Calculations on a T-phase (P42/nmc) HfO2 (101) film with 5 layers of metal ions and vacuum on both sides (hkl for a 3.6 × 3.6 × 5.2 Å cell, 1 O_ads (peroxo) per 45 Å² cell per side) with one-shot HSE06 on r²SCAN+rVV10 orbitals and geometries (remark: this method missed its lab check; the k-mesh can miss a band edge) yield an ionization energy from the bulk VBM averaged over both surfaces of 8.98 eV.